Zr4AgAu3Zn4 [Imm2]
functional: GGA-PBEsol
compression modulus: 133 GPa

sodium thorium arsenide Na$_2$ThAs$_2$ [P$\bar{3}$m1, trigonal]
functional: PET-OMat-S (machine-learned potential)
compression modulus: 42 GPa

ordered CaHf$_{0.5}$Zr$_{0.5}$Sb$_{1.5}$P$_{0.5}$ [Pm, monoclinic]
functional: GGA-PBEsol
compression modulus: 65 GPa

Cs$_4$Cu$_3$Ag intermetallic [Pmm2, orthorhombic]
functional: MACE-MPA-0 (machine-learned potential)
compression modulus: 12 GPa

manganese iron gold carbide Mn$_3$FeAu$_2$C$_2$ [Pm, monoclinic]
functional: GGA-PBEsol
compression modulus: 187 GPa

Ga$_3$Al$_2$AsBi$_4$ [Imm2, orthorhombic]
functional: GGA-PBEsol
compression modulus: 46 GPa

rhodium copper tin silicide Rh$_6$Cu$_3$Sn$_2$Si [Immm, orthorhombic]
functional: GGA-PBEsol
compression modulus: 217 GPa

InGa4Sb2P3 [Cm]
functional: GGA-PBEsol
compression modulus: 65 GPa

MgCaAsH [P4/nmm, tetragonal]
functional: PET-OMAD-S (machine-learned potential)
compression modulus: 46 GPa

ordered Ba$_{0.25}$Sr$_{0.75}$AgIn [Pm, monoclinic]
functional: PET-OMat-S (machine-learned potential)
compression modulus: 36 GPa

barium cobalt silicide BaCo$_2$Si$_2$ [I4/mmm, tetragonal]
functional: HSE
compression modulus: 78 GPa

Y2Ag2SeS3 [Cm]
functional: GGA-PBEsol
compression modulus: 56 GPa

Ta$_3$Ni intermetallic [Pm$\bar{3}$n, cubic]
functional: GGA-PBEsol
compression modulus: 218 GPa

ordered SrZn$_2$Al$_{0.5}$In$_{0.5}$Si [C2, monoclinic]
functional: GGA-PBEsol
compression modulus: 65 GPa

Lu$_3$Pd$_6$Ag$_2$Au intermetallic [C2/m, monoclinic]
functional: GGA-PBEsol
compression modulus: 147 GPa

barium lanthanum oxide Ba$_2$La$_2$O$_5$ [C2/m, monoclinic]
functional: MACE-MPA-0 (machine-learned potential)
compression modulus: 86 GPa

ordered LiBr$_{0.2}$I$_{0.8}$ [I4/mmm, tetragonal]
functional: GGA-PBEsol
compression modulus: 23 GPa

HgLiAgSiS$_4$ [I$\bar{4}$, tetragonal]
functional: GGA-PBEsol
compression modulus: 54 GPa

HfTeH$_2$ [I4mm, tetragonal]
functional: PET-OMat-S (machine-learned potential)
compression modulus: 80 GPa

MgCd2Ti3Ru3Ir3 [Imm2]
functional: MACE-MPA-0 (machine-learned potential)
compression modulus: 187 GPa

Ta4CuAu2 [Cmmm]
functional: GGA-PBEsol
compression modulus: 217 GPa

InPbO3 [P-31m]
functional: MACE-MPA-0 (machine-learned potential)
compression modulus: 49 GPa

ordered Cd$_{0.25}$Hg$_{0.5}$Zn$_{0.25}$Te [R3m, rhombohedral]
functional: PET-OMat-S (machine-learned potential)
compression modulus: 35 GPa

InCoCu$_2$Sn$_8$ intermetallic [I4/mmm, tetragonal]
functional: MACE-MPA-0 (machine-learned potential)
compression modulus: 59 GPa

TaIrPtNi intermetallic [I$\bar{4}$m2, tetragonal]
functional: GGA-PBEsol
compression modulus: 295 GPa

zirconium aluminum silicide Zr$_2$AlSi$_2$ [C2/c, monoclinic]
functional: GGA-PBEsol
compression modulus: 141 GPa

ordered Mg$_{0.5}$Zn$_{0.5}$In$_2$O$_4$ [F$\bar{4}$3m, cubic]
functional: GGA-PBEsol
compression modulus: 145 GPa

titanium niobium molybdenum nitride Ti$_2$NbMoN$_4$ [P$\bar{6}$m2, hexagonal]
functional: GGA-PBEsol
compression modulus: 318 GPa

ScAgGaSn [Pmmm]
functional: PET-OMat-S (machine-learned potential)
compression modulus: 70 GPa

RbTaO3 [R-3]
functional: MACE-MPA-0 (machine-learned potential)
compression modulus: 61 GPa

ZrPd$_2$ intermetallic [Fddd, orthorhombic]
functional: PET-OMat-S (machine-learned potential)
compression modulus: 150 GPa

ordered Cd$_{0.2}$Zn$_{0.8}$S$_{0.2}$Te$_{0.8}$ [I$\bar{4}$, tetragonal]
functional: GGA-PBEsol
compression modulus: 52 GPa